{"compound": "bare Ru(0001) versus methylated amorphous SiO2 (a model of SiOCH), with 2.8 Si-CH3 and 1.4 OH per nm²", "system": "initial uptake of tricarbonyl(2,3-dimethylbutadiene)ruthenium after the inhibitor acetylacetone (enol) (100 Pa; a layer with a one-molecule gap in each cell wherever it stays), precursor at 10 Pa", "method": "transition-state theory on optB88-vdW//r2SCAN+rVV10 (no better than guessing on published processes)", "remark": "r2SCAN+rVV10 missed its lab check on sticking probabilities; first steps on ideal surfaces, not a film's selectivity; one patch of a glass that a learned potential made; the slab may have a lower form; this approach missed its lab check on selectivity; uptake on Ru(0001) may be too high; uptake on SiOCH may be too low", "log10 of the uptake selectivity for Ru(0001) over SiOCH (ratio of rates) at 150 °C": 10.5}